Computed values

| formula | symmetry | system | functional | result |
|---|---|---|---|---|
| CaI2 | - | Se substituting for I in a sheet, 1 in 24 | r²SCAN+rVV10 | ionization potential (IP) 6.89 eV |
| MgNi | P63/mmc | neutral C interstitial, 36-atom cell | LDA | density of electronic states g(E) within roughly 0.4 eV on either side of the Fermi level 0.626 states/eV per atom |
| orthorhombic P4N6O | Pnnm | (0 1 0) slab, 3.4 Å film | AM05 | electron affinity 4.84 eV |
| ilmenite CdSnO3 | R-3 | In substitutional on Cd, 1 in 8 | PET-MAD-S 1.6 (machine-learned potential) | substitution energy -0.97 eV |